La6FeCoSn2 (I4mm)
functional: SevenNet-l3i5 (machine-learned potential)
remark: doubtful
E_form: -0.38 eV per atom

La₅ScAs₆ (C2/m, #12)
functional: optB88-vdW
remark: doubtful: it includes the strain energy of another functional's geometry
E_form: -1.56 eV per atom